First-principles data

Formula & System & Method & Remark & Bader charge of Ru (ground state) [e] & Bader charge of Ru (with the core hole, counting its charge) [e] \\
\hline
Ru(0001) slab with an ordered (2×2) overlayer of O adatoms in threefold hcp positions (¼ monolayer) & surface Ru atom (bonded to 9 Ru, and to C of the adsorbate; 1.2 Å below the adsorbate-free surface's top heavy atom) beside the adsorbed product of the step RuCp2 → Ru(C5H5)* + C5H5*, 0.99 nm⁻² coverage & r²SCAN on r²SCAN+rVV10 geometries & the product may have lower forms & 0.13 & -0.19 \\